Simulation summary

excess Mn atom dissolved in methylated organosilicate (SiCOH), one –CH3 per Si, charge state 0, averaged over cells; r²SCAN (remark: the glass is a bond-switching model); Bader charge of Mn in the initial-state minimum before the hop 1.21 e; total magnetic moment in the initial state of migration 5 Bohr magnetons; closest-atom distance from Mn at the starting site for migration 1.69 angstrom; deformation energy of the glass, initial site of the hop 5.19 eV
Mo (molybdenum) in #229, (100) cleavage through a layer of substitutional Mn on Mo sites, manganese sheet concentration 2.52/nm², equivalent to 1 in every 4 primitive planar cells, neutral supercell, split at an interlayer distance of 1.58 Å and then relaxed, Mn on the exposed face; r²SCAN (remark: r2SCAN probably overstates the clean faces' magnetism); Bader charge on Mn 0.24 e; closest Mn-Mo contact 2.767 angstrom; z(Mn) − z(topmost host atom) 0.26 angstrom; local magnetic moment on Mn 3.98 Bohr magnetons